Simulation summary

With MACE-MPA-0 (machine-learned potential), we obtain for Al3BNP3 [Cm, #8] an incompressibility of 85 GPa.

With PBEsol+D3, we obtain for Cs2GeCl5Br [I4mm] an incompressibility of 19 GPa.

With SevenNet-0 (machine-learned potential), we obtain for ZrMoZn4 [F-43m] an incompressibility of 129 GPa.

Calculations on Y2C3N6 [C2/m, #12] with DFT (PBEsol) yield an incompressibility of 109 GPa.

With DFT (PBEsol), we obtain for SnGa2ZnN4 [I-4, #82] an incompressibility of 169 GPa.

Calculations on CuPtHf4 [P4/mmm, #123] with DFT (PBEsol) yield an incompressibility of 146 GPa.

With DFT (PBEsol), we obtain for HfAg2 [P6/mmm] an incompressibility of 131 GPa.

Calculations on InCa2CsCl6 [R3, #146] with MACE-MPA-0 (machine-learned potential) yield an incompressibility of 22 GPa.

With DFT (PBEsol), we obtain for CaLuPO [R-3m, #166] an incompressibility of 61 GPa.

Calculations on Hf3ZrN4 [Pmmm] with DFT (PBEsol) yield an incompressibility of 280 GPa.

Calculations on CuPdSc2 [P4/mmm, #123] with DFT (PBEsol) yield an incompressibility of 110 GPa.

Calculations on ordered ZnSe0.25Te0.75 [P3m1, #156] with HSE06 hybrid DFT yield an incompressibility of 50 GPa.

Calculations on Al2Sc4CN [P-3m1, #164] with PET-MAD-S 1.6 (machine-learned potential) yield an incompressibility of 89 GPa.

With SevenNet-l3i5 (machine-learned potential), we obtain for Ti3Ir2NiInAl2 [Amm2] an incompressibility of 153 GPa.

Calculations on ZnBa2O2ClBr [I4mm, #107] with SevenNet-l3i5+D3(BJ) (machine-learned potential) yield an incompressibility of 49 GPa.

Calculations on CrSrO4 [I41/amd, #141] with PET-MAD-S 1.6 (machine-learned potential) yield an incompressibility of 67 GPa.

Calculations on SnB2TiSe6 [R-3, #148] with SevenNet-l3i5 (machine-learned potential) yield an incompressibility of 35 GPa.

With HSE03, we obtain for Co2MnMg [P4/mmm, #123] (remark: doubtful: it relaxed to a cell whose proportions differ from the given one's by over 8%) an incompressibility of 67 GPa.

With HSE06 hybrid DFT, we obtain for Nb3CrC4 [Pm-3m] an incompressibility of 307 GPa.

With DFT (PBEsol), we obtain for PtV4 [C2/m, #12] an incompressibility of 228 GPa.

With DFT (PBEsol), we obtain for ZrLiAg [P4/nmm] an incompressibility of 56 GPa.

With HSE06 hybrid DFT, we obtain for BiNiSc2 [Amm2, #38] an incompressibility of 86 GPa.

With SevenNet-l3i5 (machine-learned potential), we obtain for BiAgF4 [P4/mmm, #123] an incompressibility of 67 GPa.

Calculations on PdInSn [F-43m] with HSE03 yield an incompressibility of 82 GPa.

With DFT (PBEsol), we obtain for SnMg2S3 [P-3m1, #164] an incompressibility of 72 GPa.

With MACE-MPA-0 (machine-learned potential), we obtain for Cu4Ag2AsPS8 [Pm, #6] an incompressibility of 56 GPa.

With HSE06 hybrid DFT, we obtain for PtNi2Ba2 [P-3m1, #164] an incompressibility of 31 GPa.

Calculations on CuZr4 [I4/mmm, #139] with DFT (PBEsol) yield an incompressibility of 108 GPa.

With DFT (PBEsol), we obtain for La3YO [Pm-3m] an incompressibility of 57 GPa.

Calculations on RbBa2AgBr6 [R3] with DFT (PBEsol) yield an incompressibility of 20 GPa.

With PET-OMat-S (machine-learned potential), we obtain for Li2CsSb [Pmmn, #59] an incompressibility of 15 GPa.

Calculations on GaNiSc [P63/mmc, #194] with DFT (PBEsol) yield an incompressibility of 117 GPa.